Calculated properties

ordered In$_{0.75}$Ga$_{0.25}$P [#25]
functional: r2SCAN+D4
formation energy per atom: -0.39 eV atom⁻¹

Ge2PtSe5S [Cm]
functional: r2SCAN-L
remark: doubtful: it includes the strain energy of another functional's geometry
formation energy per atom: -0.28 eV atom⁻¹

ordered Ba$_{0.5}$Ca$_{0.5}$F$_2$ [#63]
functional: r2SCAN+D3(BJ)
remark: doubtful: it includes the strain energy of another functional's geometry
formation energy per atom: -4.12 eV atom⁻¹

Zn$_3$Hg$_3$Se$_2$S$_2$Te$_2$ [#8]
functional: r2SCAN meta-GGA
formation energy per atom: -0.46 eV atom⁻¹

VCu$_2$Te$_3$S [#8]
functional: HSE06+D3(BJ)
formation energy per atom: -0.21 eV atom⁻¹

Al$_2$Ga$_3$N$_4$P [#8]
functional: HSE06 hybrid DFT
remark: doubtful: it includes the strain energy of another functional's geometry
formation energy per atom: -0.75 eV atom⁻¹

AgLaSr$_2$F$_8$ [#139]
functional: WC
formation energy per atom: -3.47 eV atom⁻¹

Cu$_2$In$_2$AuSb [#166]
functional: r2SCAN meta-GGA
formation energy per atom: -0.06 eV atom⁻¹

AlNbTiC [#164]
functional: HSE06 hybrid DFT
remark: doubtful: it includes the strain energy of another functional's geometry
formation energy per atom: -0.77 eV atom⁻¹

ordered Ga$_{0.5}$Sc$_{0.5}$N [#12]
functional: r2SCAN+SOC
formation energy per atom: -1.12 eV atom⁻¹

CuNiIrBa [#160]
functional: r2SCAN meta-GGA
formation energy per atom: -0.12 eV atom⁻¹

ordered AlP$_{0.5}$As$_{0.5}$ [#11]
functional: r2SCAN meta-GGA
formation energy per atom: -0.36 eV atom⁻¹

BaLaSn2O6 [Fm-3m]
functional: HSE06 hybrid DFT
formation energy per atom: -2.15 eV atom⁻¹

scandium(III) nitride [#187]
functional: DFT-LDA
formation energy per atom: -1.77 eV atom⁻¹
measured: ScN (Fm-3m): formation enthalpy -75 kcal/mol (298 K)

Zr2CuAs4 [P-4m2]
functional: HSE06 hybrid DFT
remark: doubtful: it includes the strain energy of another functional's geometry
formation energy per atom: -0.83 eV atom⁻¹

Ga$_3$ZnGe$_4$ [#44]
functional: vdW-DF2
remark: doubtful: it includes the strain energy of another functional's geometry
formation energy per atom: 0.44 eV atom⁻¹